Simulation summary

With r2SCAN, we obtain for interstitial H near a-SiO2 on a-InGaZnO4, model 2 (host a-SiO2, depth from interface 2: 0.4 Å, bonded neighbors: 1 O at q = +1, 1 Zn at q = -1) (remark: one site in one model; one charge is only metastable; its depth differs with its charge; the same calculation in HSE06 missed its lab check) a transition level above valence band of amorphous InGaZnO4 (+1/-1) of 2.47 eV. Calculations on interstitial H near the interface of amorphous Al2O3 on amorphous InGaZnO4 (4.5 Å into the amorphous InGaZnO4 from interface 1, bonded to 1 O at charge +1, bonded to 1 Ga at charge -1) with HISS (remark: one site in one model; one charge is only metastable; the glass itself may hold the carrier; its depth differs with its charge; the same calculation in HSE06 missed its lab check) yield a transition level above valence band of amorphous InGaZnO4 (+1/-1) of 3.74 eV.